Computed values

molybdenum(IV) telluride, two-dimensional crystal
functional: r2SCAN+rVV10
conduction band minimum below the vacuum level: 3.9 eV

GeSi₂O₆ in #5, +3% biaxial strain in the (001) plane
functional: SevenNet-l3i5 (machine-learned potential)
energy difference ΔE with respect to the unstrained lattice: 5.439 meV/atom
mean in-plane stress (negative in compression): 2.045 GPa

CdZn4STe4 in Imm2
functional: DFT-PBE
cell parameter a: 4.333 Å
lattice parameter b: 21.50 Å
unit-cell parameter c: 6.117 Å
theoretical density: 5.340 g cm⁻³
average nearest-neighbor distance: 2.567 Å

tetragonal PbTiO3 in P4mm, +1.5% biaxial strain in the (100) plane, other dimensions held
functional: PBE0
calculated E_g (direct): 4.399 eV

ordered W₀.₅Mo₀.₅N in #26, -1.6% biaxial strain in the (010) plane
functional: WC
density of states N(E) averaged over approximately E_F ± 0.2 eV: 0.416 states/eV per atom
energy difference ΔE with respect to the unstrained lattice: 11.96 meV/atom
mean in-plane stress (negative in compression): -12.12 GPa

gamma-CuTi-type TiAg, +1.5% uniaxial strain along [100]
functional: DFT-PBEsol
remark: without LO-TO splitting
highest phonon wavenumber at q = 0 (without LO–TO splitting): 301 cm^-1

Li4Au2GaPb in R3m, -1% biaxial strain in the (10-10) plane
functional: MACE-MPA-0 (machine-learned potential)
energy difference ΔE with respect to the unstrained lattice: 0.771 meV/atom
mean in-plane stress (negative in compression): -0.739 GPa

monoclinic ZrO2 in P21/c, -1.6% biaxial strain in the (010) plane
functional: rev-vdW-DF2
hole effective mass m_h* harmonically averaged over directions: 1.454 mₑ

CuMnO₂ in #2, +3% uniaxial strain along [001], other dimensions held
functional: DFT-PBE
remark: doubtful
hole effective mass m_h* harmonically averaged over directions: 2.191 mₑ

Pd₃Cu in #139
functional: DFT-PBEsol
volume per atom: 14 A^3/atom

delta′-niobium mononitride, +3% biaxial strain in the (0001) plane
functional: DFT-r2SCAN
density of states N(E) averaged over approximately E_F ± 0.2 eV: 0.213 states/eV per atom
average Fermi velocity: 4.721 10⁵ m/s
energy difference ΔE with respect to the unstrained lattice: 41.56 meV/atom
mean in-plane stress (negative in compression): 20.07 GPa

ZnCoTe₂ in #47
functional: DFT-PBE
net magnetization: 0.0 Bohr magnetons per atom